| formula | space group | system | functional | remark | result | experiment |
|---|---|---|---|---|---|---|
| Nb2N | Pnnm | - | r²SCAN | - | minimum plasma energy ħω_p over all directions 4.72 eV; largest principal plasma frequency 5.91 eV; RMS Fermi velocity vF,rms 5.52 10⁵ m/s; resistivity–mean free path product 10.5 10⁻¹⁶ Ω m²; resistivity–mean free path product along the most favorable axis 8.9 10⁻¹⁶ Ω m²; ρ0λ along the worst transport axis 11.8 10⁻¹⁶ Ω m² | - |
| LaAgAl3 | I4mm | - | r²SCAN | - | electrical resistivity due to phonon scattering at 300 K in the direction of highest conductivity, calculated with r²SCAN 16.15 μΩ-cm; r2SCAN electrical resistivity anisotropy ratio (max/min) 1.54; electrical resistivity due to phonon scattering at 77 K, calculated with Ziman's formula and the r2SCAN functional 2.96 μΩ-cm; temperature coefficient of the phonon-limited resistivity at 300 K in r2SCAN 0.37 % per K; r2SCAN Drude scattering time τ at 300 K 16.6 fs; r2SCAN plasma frequency 4.01 eV | - |
| SrCaPt | F-43m | - | PBEsol | - | resistivity of a square wire of width 8 nm at 300 K 74.2 μΩ-cm | - |
| BaCu4Sb2 | R-3m | - | r²SCAN | - | average volume per atom 20.5 Å³ per atom | - |
| B2 NiGa | - | - | PBEsol | - | average linear CTE at 300 K from full quasi-harmonic PBEsol calculations 20.0 10⁻⁶/K; fraction of the positive thermal expansion canceled by negative-Grüneisen modes at 300 K (PBEsol) 0.0 %; PBEsol Bα² (bulk modulus B at 0 K, mean linear CTE α at 300 K) 52.3 J/(m³ K²) | linear thermal expansion coefficient 15.7 10⁻⁶/K (293 K, provisional recommended values) |
| Tl2BaSe2 | P-3m1 | - | r2SCAN+rVV10 | - | m*_DOS,e 2.04 m₀; lightest principal electron mass 0.51 m₀; electron effective mass in the heaviest direction 1.70 m₀; energy separation to the next conduction band at the CBM 1.09 eV; hole DOS mass 0.43 m₀; hole effective mass in the lightest direction 0.45 m₀ | - |
| Cs3LiO | P63/mcm | - | r²SCAN | - | average volume per atom 60.2 Å³ per atom | - |
| TlBa2TeO6 | Fm-3m | - | r2SCAN, from the optical spectrum | - | intraband plasma frequency 3.13 eV | - |
| Mo3Mn3C | Fd-3m | - | r2SCAN, from the Fermi surface | - | mean intraband plasma frequency 1.84 eV | - |
| NaBeAs | P63/mmc | - | HSE06 | - | calculated Eg (direct) 2.11 eV; density ρ 3.16 g cm⁻³; E_compound − E_competing phases -107 meV atom⁻¹ | density 3.16 g/cm³ (Ni2In type, directly measured density) |
| CaAg2Ge2 | I4/mmm | - | r²SCAN | - | r2SCAN resistivity of a square wire of width 8 nm at 300 K 21.7 μΩ-cm | - |
| Ra2TiSnO6 | Fm-3m | - | an independent-particle absorption spectrum (r2SCAN, shifted to G0W0's gap) | by direct transitions alone, 0.27 eV above the indirect gap | E(α = 1 μm⁻¹) 4.79 eV | - |
| CaB2O4-I | - | - | HSE06 | - | calculated Eg (direct) 7.29 eV | - |
| LuAu2 | I4/mmm | - | isotropic Eliashberg theory in PBEsol | - | superconducting Tc within the isotropic approximation to Eliashberg theory 0.0 K | - |
| Y2PtSe2 | P-3m1 | - | r²SCAN | - | high-frequency dielectric constant 8.96; lowest optic-mode frequency ω_opt,min 58 cm⁻¹; highest optical phonon frequency for q → 0 including the nonanalytic term 234 cm⁻¹; largest principal refractive index 3.20; mean Born effective charge Z* of platinum -1.91 e | - |
| CsPbF3 | Ima2 | - | PBEsol | - | formation energy per atom -2.49 eV atom⁻¹ | - |
| Ca3UO6 | P21/c | temperature: 300 | Boltzmann equation in r2SCAN | - | BTE-calculated mean phonon thermal conductivity κph at 300 K using the r²SCAN functional 1.70 W/m-K; κ_lat along the lowest-conductivity axis (T = 300 K, BTE, r²SCAN) 1.63 W/m-K; ratio of κL in the most conductive direction to that in the least conductive at 300 K (Boltzmann transport, r²SCAN) 1.12 | - |
| Cs2SnBi2 | Ibam | - | G0W0 with spin-orbit coupling | - | calculated Eg 0.83 eV | - |
| MoNiP2 | P63/mmc | - | r²SCAN | - | RMS Fermi velocity vF,rms 4.78 10⁵ m/s | - |
| Ta4NiH5 | I-4m2 | - | r²SCAN | - | formation energy per atom -0.12 eV atom⁻¹ | - |
| TiIrSi | Pnma | - | r2SCAN, from the Fermi surface | - | mean intraband plasma frequency 2.47 eV | - |
| LiNdTi2O6 | R3 | - | r²SCAN | - | density ρ 5.09 g cm⁻³; E_compound − E_competing phases 60 meV atom⁻¹ | - |
| LiAg2 | I4/mmm | - | r²SCAN | - | intrinsic (phonon-limited) resistivity along the easy transport direction at 300 K 3.67 μΩ-cm; ρ_max/ρ_min over crystal directions 1.90; electrical resistivity due to phonon scattering at 77 K, calculated with Ziman's formula and the r2SCAN functional 0.74 μΩ-cm; temperature coefficient of the phonon-limited resistivity at 300 K in r2SCAN 0.369 % per K; r2SCAN Drude scattering time τ at 300 K 18.2 fs; r2SCAN plasma frequency 7.86 eV | - |
| PbAs3 | R-3m | - | r2SCAN+rVV10 | - | net magnetization 0.00 μ_B/atom | - |